First-principles data

Ca2La4O18Ti5 [#166]; DFT-r2SCAN; O 2p PDOS per atom integrated over occupied states 4.9; occupied O 2p band center relative to the valence band maximum -2.19 eV